Computed values

We ran r²SCAN+rVV10 on Ca2PO3N in Pnma and found that its net spin moment is 0.00 μB per atom.

When intermetallic BaZnBi2 in I4/mmm is calculated with PBEsol, the formation enthalpy is -0.52 eV atom⁻¹.

When BeGeAs2 in I-42d (temperature: 300, carriers: electrons, doping: 19) is calculated with r²SCAN's bands with HSE06's correction to the gap (with spin-orbit coupling), the calculated energy gap including spin-orbit interaction is 1.20 eV.

We ran r2SCAN on Mn6AlGe (manganese aluminum germanide) in P4/mmm and found that its max. atomic moment is 3.79 μ_B, its magnetisation μ_0M is 0.58 T and its unsigned degree of spin polarisation at E_F is 46 %.

We ran HSE06 on Ba3CoO5 (barium cobalt oxide) in I4/mcm and found that its formation enthalpy is -2.22 eV atom⁻¹.

When HfZr3N4 (hafnium zirconium nitride) in Pm-3m is calculated with r2SCAN, the formation enthalpy is -1.92 eV atom⁻¹.

When a (001) slab of Ba3Nb4O12 (barium niobium oxide) in P4/mmm is calculated with r2SCAN, the surface energy per unit area is 1.04 J m⁻².

We ran r2SCAN on intermetallic Zr3Mn8Zn in P3m1 and found that its formation enthalpy is -0.09 eV atom⁻¹.

When Ca3Ga2Si3O12 garnet is calculated with HSE06, the calculated minimum direct band gap is 6.42 eV, the theoretical density is 4.13 g/cm3 and the E_hull (compound itself excluded from the hull) is 3 meV atom⁻¹.

We ran r²SCAN+rVV10 on the (102) surface of VCuAl2 in P4/mmm and found that its E_vac − E_F is 4.62 eV.

When MgAs2O6 in P-31m is calculated with HSE06, the calculated minimum direct band gap is 5.45 eV.

When AgGe2As3 in Cc is calculated with r2SCAN, the formation enthalpy is 0.02 eV atom⁻¹.